DFT results

## α-cristobalite SiO2(101) with 4.9 single silanols per nm², band of the C-C stretch of CH bonded to two C and Ru (mixed with the bend of CH bonded to two C and Ru; scissor of CH2 bonded to two C; the higher in wavenumber of 2 such; one mode per cell) at the reacting site after the step Ru(chd)(CO)3 → Ru(chd)(CO)2* + CO (chd = 1,3-cyclohexadiene), 1.6 nm² cell
PBEsol results
remark: not checked against measurements; the product may have lower forms
infrared intensity (per cell, field normal to the surface): 0.0 km/mol